With r²SCAN, we obtain for Er4PdGa12 [Im-3m] a L* (CIELAB colour) of 83, a CIELAB red-green coordinate a* of 1, a b* coordinate in CIELAB colour space of -2 and a colour coordinate C* (CIELAB) of 2.

With r²SCAN, we obtain for tetragonal ScZr2SnC (scandium zirconium tin carbide) [P4/mmm, No. 123] a heat of formation of -0.71 eV/atom.